Calculated properties

## F–Si6–CH₃ slab at a strain of +1.5% and a sheet hole concentration of 17×10¹² cm⁻²
Quantum ESPRESSO (PBE, charged gate) results
Stark shift of Eg: -48 meV